First-principles data

crystal & system & method & remark & electric quadrupole coupling constant C_Q of the O-17 nucleus [MHz] \\
\hline
low-density a-InGaZnO4 model with ρ = 5.24 g·cm⁻³ & O atom (bonded to 2 Ga and 1 Zn; to 3 Ga and 1 Zn without the defect; 2.76 Å from the defect) at interstitial H (charge -1; as H on metal; nearest metals Ga at 1.6 Å, In at 2.7 Å, Ga at 2.7 Å, Ga at 2.9 Å and Zn at 2.9 Å) & LAK on r2SCAN geometries & such values missed their lab check; a learned potential made the glass; usually not the lowest form at this charge; the sign means little, as η is near 1 & -3.28 \\